{"formula": "O vacancy near the interface of orthorhombic Hf₀.₅Zr₀.₅O₂(100) on amorphous SiO₂", "case": "0.7 Å into the amorphous SiO2 from interface 2, at a site bonded to 1 Hf + 1 Si, Fermi level at the VBM of orthorhombic Hf0.5Zr0.5O2, against O2 molecules", "xc": "HISS", "remark": "one site in one model; includes a wider rearrangement of the stack; probably a metastable form; not checked against measurements", "ΔE_f, charge state +2 [eV]": -5.38}
{"formula": "second transition state in the aqueous cleavage of the Si-O bond of SiF3-OGe(OH)3 (a cluster model of SiGe's oxide) by water", "case": "3 further explicit waters, in pure water, associative path; at this point: H transfer", "xc": "B3LYP-D4/C-PCM", "Si–O(leaving group) distance [Å]": 1.653, "imaginary frequency magnitude [cm⁻¹]": 487}
{"formula": "bare tungsten(110)", "case": "reaction Hf(NMe2)4 → Hf(NMe2)3* + NMe2* (Hf(NMe2)4 = tetrakis(dimethylamido)hafnium) at a full inhibitor layer of (diethylamino)trimethylsilane (bound by SiMe3(NEt2) → SiC7H18N* + ½ H2; 2.0 per nm²), 1.48 nm² of surface per supercell", "xc": "rev-vdW-DF2//r2SCAN+rVV10", "remark": "not checked against measurements; an unconfirmed saddle; its electronic state is in doubt; other bonds change too; the inhibitors move aside, over an unknown barrier", "activation barrier from the adsorbed state [eV]": 2.23}
{"formula": "tetragonal (P42/nmc) Hf0.5Zr0.5O2 with Ca on 3.12% of the cation sites and compensating vacancies on 1.56% of the O sites", "case": "clamped to the polar phase's (111) plane at +2% biaxial strain, in its own lowest orientation, one quasi-random Zr16Hf15CaO63 cell", "xc": "DFT-LDA", "remark": "the same calculation in r2SCAN+rVV10 missed its lab check; the tetragonal cell is distorted, and is tetragonal only on average; linear only in small fields", "mean static dielectric constant at fixed strain": 36.8, "strain-clamped static relative permittivity normal to the film, c axis at about 55° to the normal": 28.2, "lowest principal low-frequency permittivity at constant strain, electronic plus ionic": 20.7, "ε_2^S (static, ε_1^S ≤ ε_2^S ≤ ε_3^S, principal values)": 37.2, "largest eigenvalue of the static dielectric tensor at fixed strain": 52.4}
{"formula": "Ru_3 cluster on the clean wurtzite ZnO(101̄0) surface", "case": "lowest-energy structure found, unreacted with the surface", "xc": "r2SCAN+rVV10", "remark": "this method missed its lab check; the flat form isn't level", "formation energy per atom relative to the bulk metal [eV]": 2.84, "E_b = (E_slab + n E_atom − E_cluster/slab)/n [eV]": 3.83}
{"formula": "AlCu", "sg": "C2/m, #12", "case": "antisite Cu on the Al sublattice, Al(2d) site, cell angle β = 125°", "xc": "r2SCAN + dilute-defect thermodynamics", "remark": "not checked against measurements", "low-temperature effective formation energy at exact stoichiometry [eV]": 0.44}
{"formula": "amorphous InGaZnO₄", "case": "In atom (bonded to 6 O; 3.71 Å from the defect) at interstitial H (charge +1; as a hydroxyl; nearest metals Ga at 2.6 Å, In at 2.6 Å, Zn at 2.6 Å, Zn at 2.9 Å and Ga at 3.2 Å)", "xc": "r²SCAN", "remark": "not checked against measurements; a learned potential made the glass; includes a lasting rearrangement of the glass; without the cell's charged background, about 0.2 eV higher per unit of positive charge; with the core hole its sign may differ", "In 1s XPS binding energy shift (initial-state approximation) referenced to the mean of all In sites in the defect-free film [eV]": -0.26, "initial-state contribution to the In 1s binding energy shift, referenced to the same atom with no defect present [eV]": 0.06}
{"formula": "CH₃CH(CH₃)CH(CH₃)CH₃(ads) → CH₃CH(CH₃)C(CH₃)CH₃(ads) + H(ads) on Al-terminated RuAl(100)", "xc": "rev-vdW-DF2", "C-H bond length in the transition state (breaking bond) [Å]": 1.61, "modulus of the imaginary harmonic frequency of the transition structure on a rigid slab [cm⁻¹]": 1267, "Q_ads^TS (Bader, net) [e]": -0.74, "zero-point vibrational energy correction to the forward reaction barrier [eV]": -0.17}
{"formula": "oxygen vacancy in amorphous In–Zn–O (In:Zn = 1:2)", "case": "156-atom supercell, sample 3", "xc": "r²SCAN", "remark": "a learned potential made the glass; not checked against measurements", "long-range diffusion barrier relative to the most stable site, q = +2 [eV]": 1.28}
{"formula": "Al₃Sc(111) slab with one W atom substituted at the Sc site 4.9 Å below its Al/Sc-terminated surface", "xc": "rev-vdW-DF2", "remark": "this method missed its lab check on pure metals", "formation energy of substitutional W on the Sc site (referenced to the elemental solids) [eV]": 2.05}
{"formula": "Al3Li", "sg": "Pm-3m", "case": "Al vacancy", "xc": "r²SCAN", "remark": "this method missed its lab check on diffusion in compounds; its lowest form is Li vacancy plus Li on Al's site", "E_f,eff (300 °C, stoichiometric composition) [eV]": 0.90}
{"formula": "gas-phase dissociative electron attachment e⁻ + TiEtCl3 → TiEtCl2 + Cl⁻", "xc": "r2SCAN-D4//ωB97X-D3(BJ)", "remark": "not checked against measurements", "thermochemical reaction threshold ΔE(0 K) [eV]": 0.90}
{"formula": "hydroxylated MgO(111), with 13.1 bridging OH per nm²", "case": "band of the O-H stretch of hydrogen-bonded OH bonded to three Mg (2 modes per cell) at the reacting site after the step O-H* + MoO2Cl2 → O-MoO2Cl* + HCl, computational cell 0.9 nm² in area", "xc": "GGA-PBEsol", "remark": "the product may have lower forms", "avg. bond length (stretching bonds) [Å]": 0.975}
{"formula": "wurtzite InN", "sg": "P6₃mc, #186", "case": "Mg on the In site, q = -1, defect density 1×10²⁰ cm⁻³, without phonon-carrier scattering, orientational average", "xc": "PBEsol (partly with r2SCAN force constants) + T-matrix and Boltzmann transport", "remark": "the same calculation in r2SCAN missed its lab check on dopants that give free carriers; the defect's scattering is probably a little low; the host's gap nearly or wholly closes in this functional", "κ_ph at T = 200 K [W/(m K)]": 96.9, "κ_ph at T = 400 K [W/(m K)]": 49.1, "κ_ph at T = 600 K [W/(m K)]": 33.0}
{"formula": "P21/c Hf₀.₅Zr₀.₅O₂ with 6.25% of the cations replaced by Sn", "case": "epitaxially strained to the (001) plane of the polar phase at 0% biaxial strain, in its own lowest-energy orientation, single Hf₁₅Zr₁₅Sn₂O₆₄ SQS", "xc": "r²SCAN", "remark": "not checked against measurements", "calculated bandgap (counting any defect levels) [eV]": 4.16}
{"formula": "the reaction Rh(CH2CHCH2)(CO)2(g) + 17/4 O2(g) → Rh(s) + 3 CO2(g) + 2 CO(g) + 5/2 H2O(g)", "xc": "CCSD(T) with measured sublimation enthalpies", "heat of reaction at 298 K (ΔH) [eV]": -18.90}
{"formula": "RuOCp adsorbed on Ru(10-11)", "xc": "RPBE//rev-vdW-DF2", "remark": "the same calculation in rev-vdW-DF2 missed its lab check", "formation energy w.r.t. Ru(s) + CH₄(g) + H₂O(g) + H₂(g) [eV]": 5.86}
{"formula": "GeH(GeH₃)(SiH₃)-GeH₃ + HF reaction in water (Ge-Ge cleavage, SiGe cluster model)", "case": "1 M etchant, +3 explicit H2O, direct reaction, no adduct formed", "xc": "r2SCAN-D4/SMD//B3LYP-D4", "remark": "this method missed its lab check; the change with temperature is unreliable; ωB97M-V's barriers for Ge and SiGe are far above those from measured etch rates", "common logarithm of the transition-state theory (TST) rate per bond per second in 1 molar etchant at 80 °C": -12.5}
{"formula": "Si", "sg": "Fd3̄m, #227", "case": "vacant Si site at the perfect dislocation with a 60° angle between line and Burgers vector, Burgers vector 1/2⟨110⟩, line along ⟨110⟩, glide plane (111), core structure: glide set, with a 5/7 ring and its core atoms paired along the line, one defect per 15.4 Å of line", "xc": "HSE06 on r2SCAN geometries", "remark": "not checked against measurements", "most stable charge state at the dislocation core with the Fermi level at mid-gap [e]": 0.00, "stable q (bulk site, E_F − E_V = E_g/2) [e]": 0.00, "(+2/+1) transition level above the bulk valence band maximum for the defect in bulk material [eV]": 0.08, "(+1/0) transition level above the bulk valence band maximum for the defect in bulk material [eV]": 0.12, "(0/-1) transition level above the bulk valence band maximum for the defect in bulk material [eV]": 0.79, "(-1/-2) transition level above the bulk valence band maximum for the defect in bulk material [eV]": 0.94}
{"formula": "gallium zinc oxide (amorphous, 5 Ga per 1 Zn)", "case": "O vacancy holding two H (charge +1; as one H on metal and a hydroxyl; the missing O was bonded to 3 Ga; nearest metals Ga at 1.8 Å, Ga at 1.9 Å, Ga at 2.3 Å, Zn at 2.8 Å and Ga at 3.0 Å)", "xc": "LAK on r2SCAN geometries", "remark": "not checked against measurements; a learned potential made the glass; this form is never the stable one in HSE06", "square root of the second central moment of the full EPR spectrum due to In, Ga and H hyperfine interactions [mT]": 119.3, "residual In, Ga and H hyperfine-induced ESR width without the dominant nucleus (SD of the full spectrum about its centre) [mT]": 4.9, "spin participation number divided by the number of atoms in the cell (N ≈ 170)": 0.027}
{"formula": "monoclinic (P21/c) ZrO2 with Gd on 3.12% of the cation sites and Ta on 3.12% of the cation sites", "case": "stress-free, one quasi-random Zr30GdTaO64 cell", "xc": "r2SCAN+rVV10", "mean static dielectric constant at fixed strain": 20.1, "lowest principal low-frequency permittivity at constant strain, electronic plus ionic": 16.2, "ε_2^S (static, ε_1^S ≤ ε_2^S ≤ ε_3^S, principal values)": 21.1, "largest eigenvalue of the static dielectric tensor at fixed strain": 22.9}
{"formula": "4H-SiC(0001) with 1 ML of H (one atop each surface Si)", "case": "reaction Si-H* + aniline → Si-NHPh* + H2, 0.98 nm² of surface per supercell", "xc": "ωB97M-V//r2SCAN+rVV10", "remark": "r2SCAN+rVV10 missed its lab check on barriers; on the hexagonally stacked one of this polytype's two terraces", "activation barrier from the adsorbed state [eV]": 2.19, "apparent activation energy relative to the separated reactants [eV]": 1.62}
{"formula": "a free-standing (101) film of 8 cation layers cut from polar orthorhombic (Pca21) HfO2", "case": "polar axis c, with 3 × (O replaced by NH) on each face per 36 Å² cell", "xc": "one-shot HSE06 on r2SCAN+rVV10 orbitals and geometries", "remark": "not checked against measurements; it may have no barrier to the lower form; sensitive to the arrangement of H; only metastable; the k-mesh can miss a band edge", "IE (positive polar face) [eV]": 4.31, "VBM depth below the vacuum level of the negative polar face [eV]": 6.16, "EA (positive polar face) [eV]": 0.86, "electron affinity E_vac − E_C on the side with negative bound polarization charge [eV]": 2.71, "calculated bandgap (counting any surface states) [eV]": 3.45}
{"formula": "the gas-phase reaction As(OMe)3 + H2O → As(OH)(OMe)2 + MeOH", "xc": "ωB97M-V//PBE0-D3(BJ)", "remark": "not checked against measurements", "reaction enthalpy at 298 K [kJ mol⁻¹]": -0.8, "ΔG_rxn at 298 K and 1 bar [kJ mol⁻¹]": -5, "ΔG_rxn at 500 K and 1 bar [kJ mol⁻¹]": -9, "ΔG_rxn at 700 K and 1 bar [kJ mol⁻¹]": -13}
{"formula": "Al3Ti", "sg": "I4/mmm", "case": "Ru on Al's site, the 4d Al site, D022 structure", "xc": "LAK + defect scattering theory", "remark": "not checked against measurements", "orientationally averaged specific residual resistivity (dilute limit) [μΩ cm per at.%]": 45.6}
{"formula": "a-SiO₂ with OH coverage of 4.1 nm⁻²", "case": "adsorbed product of the step O-H* + BCl3 → O-BCl2* + HCl, 0.69 nm⁻² coverage", "xc": "r2SCAN on r2SCAN+rVV10 geometries", "remark": "one small patch, and a learned potential made the glass; the surface is metastable, as it has a lower form; the product may have lower forms", "adsorption-induced vacuum level shift ΔE_vac (relative to the surface without adsorbate) [eV]": 0.34}
{"formula": "Σ3 (110)/(114) [11̄0] asymmetric tilt GB in bcc Fe", "xc": "GGA-PBEsol", "remark": "not checked against measurements; a lower structure may exist; the boundary has opposed moments; the cleaved cell has opposed moments", "work of separation [J m-2]": 4.50}
{"formula": "gas-phase reaction Al(CH3CH(CH2)CH3)2Cp → Al(CH3CH(CH2)CH3)(CH3)Cp + CH3CHCH2", "xc": "r2SCAN-D4//PBE0-D3(BJ)", "remark": "the same calculation in ωB97M-V missed its lab check on main-group barriers; a bond opens before this saddle, over an unknown barrier", "enthalpy barrier at 298 K for one step [kJ mol⁻¹]": 156.5}
{"formula": "WOCl4 adsorbed on Si0.5Ge0.5(100)-(2×1), with one H on each dimer atom", "case": "coverage 0.82 per nm², intact", "xc": "r2SCAN+rVV10", "remark": "the gap nearly closes, so it's sensitive to the cell and method; one random arrangement of the alloy", "deformation energy of the substrate [eV]": 0.05, "adsorbate distortion energy [eV]": 0.05, "interaction energy of the strained adsorbate and surface in the distortion/interaction analysis [eV]": -0.81, "non-local dispersion part of the adsorption energy [eV]": -0.42, "change in zero-point vibrational energy on adsorption [eV]": 0.01, "top harmonic vibrational wavenumber of the adsorbate [cm⁻¹]": 1045}
{"formula": "gas-phase dissociative electron attachment e⁻ + GeMe3(OPh) → GeMe3⁻ + OPh", "xc": "PBE0-D3(BJ)//ωB97X-D3(BJ)", "remark": "not checked against measurements", "thermochemical reaction threshold ΔE(0 K) [eV]": 2.12}
{"formula": "gas-phase reaction MgEt2 → MgEt + Et", "xc": "a collision-limit estimate on ωB97M-V//PBE0-D3(BJ)", "remark": "not checked against measurements", "log10 of an upper bound on the high-pressure rate constant in s⁻¹ at 200 °C": -7.0, "log10 of an upper bound on the high-pressure rate constant in s⁻¹ at 300 °C": -2.5, "log10 of an upper bound on the high-pressure rate constant in s⁻¹ at 400 °C": 0.7}
{"formula": "polar o-Hf₀.₅Zr₀.₅O₂ with 6.25% of the cations replaced by Ge", "case": "epitaxially strained to the (001) plane of the polar phase at +3% biaxial strain, in its own lowest-energy orientation, single Hf₁₅Zr₁₅Ge₂O₆₄ SQS", "xc": "GGA-PBEsol", "remark": "not checked against measurements; the best-oriented polar phase is strongly distorted", "calculated bandgap (counting any defect levels) [eV]": 3.89}